Simulation summary

compound, space group, system, theory, remark, result
monoclinic HfO2, "P21/c, #14", "complex of substitutional N on the O site and a Li interstitial defect, charge -1, spin 1/2, on the O site with 4 Hf at a mean 2.20 Å, about C1 symmetry, nucleus: O with 4 Hf at 2.10 to 2.27 Å, 2.22 Å from the atom with the most spin", DD-PBE0 on HSE06 geometries, this charge is never the stable one, isotropic hyperfine interaction with the oxygen-17 nucleus -9.66 MHz; ¹⁷O dipolar hyperfine coupling T (A∥ = a_iso + 2T) -7.80 MHz; local spin population from Voronoi analysis 0.082 electrons
monoclinic O2Zr, -, "complex of substitutional C on the O site and substitutional Hf on the Zr site, charge -1, spin 1/2, on the O site with 4 Zr at a mean 2.21 Å, about C1 symmetry, nucleus: O with 4 Zr at 2.14 to 2.28 Å, 2.69 Å from the atom with the most spin", r2SCAN on HSE06 geometries, this charge is never the stable one; in a test radical the isotropic part was over 25% off the all-electron value, isotropic hyperfine interaction with the oxygen-17 nucleus -6.61 MHz; ¹⁷O dipolar hyperfine coupling T (A∥ = a_iso + 2T) -4.37 MHz
alpha-Al2O3, R-3c, "F on O's site next to N on O's site, charge -1, spin 1/2, about C1 symmetry, nucleus: O with 4 Al at 1.84 to 2.09 Å, 2.09 Å from the atom with the most spin", DD-PBE0 on HSE06 geometries, this charge is never the stable one, isotropic hyperfine interaction with the oxygen-17 nucleus -60.4 MHz; ¹⁷O dipolar hyperfine coupling T (A∥ = a_iso + 2T) -4.20 MHz; ¹⁷O NQCC 2.59 MHz; local spin population from Voronoi analysis 0.036 electrons